{"formula": "M-phase (P21/c) Hf₀.₅Zr₀.₅O₂ (001) film with 6 layers of metal ions and vacuum on both sides", "case": "Hf and Zr on alternating planes, 2×1 lateral cell, bare faces, 1 Zn_Hf + 1 V_O in each 53 Å² cell, dopants at the film centre", "xc": "PBEsol on r²SCAN+rVV10 geometries", "remark": "not checked against measurements", "E_sol (wurtzite ZnO consumed, monoclinic HfO₂ released) [eV per Zn]": 1.487}